amorphous Al2O3 with 7.2 OH per nm², Si atom (bonded to F and 3 C) of intact adsorbed SiMe3F, coverage 0.90 per nm²; r2SCAN on r2SCAN+rVV10 geometries (remark: one small patch, and a learned potential made the glass; the surface is metastable, as it has a lower form); ground-state Bader charge of Si 2.90 e; Bader charge on Si in the core-hole state, including the charge of the hole 2.13 e; number of electrons gained by the adsorbate on core-hole formation from Bader analysis, which overestimates the charge transfer 0.07
the gas-phase dissociation TiCp(NH2)2 → TiCp(NH2) + NH2; ωB97M-V//ωB97X-D3(BJ) (remark: not checked against measurements); dissociation energy at 0 K 3.86 eV